Computed values

| crystal | space group | theory | E<sub>F</sub>-referenced center of mass of the occupied C 2p partial DOS [eV] |
|---|---|---|---|
| Hf5In2C3 | R-3m | DFT-r2SCAN | -3.50 |